- 4H-SiC (P63mc) with S on 2.78% of the C sites (1.3×10²¹ cm⁻³), periodic array of neutral dopants, site beside 4 Si (hexagonal), at the undoped r2SCAN lattice, site symmetry m, no spin-orbit coupling: HSE06 on r2SCAN geometries (remark: not checked against measurements; another form is close in energy, and other methods may prefer it) theoretical average in-gap impurity band energy relative to the VBM 2.23 eV, theoretical lowest energy of the dopant-induced band in the gap, referenced to the top of the valence band 2.00 eV, theoretical top of the impurity band in the band gap, measured from the valence band maximum 2.43 eV, occupancy of the in-gap impurity band 100 %, percentage sulfur character of the dopant-induced band in the gap 3 %, projection of the in-gap impurity band onto the atoms adjacent to S 25 %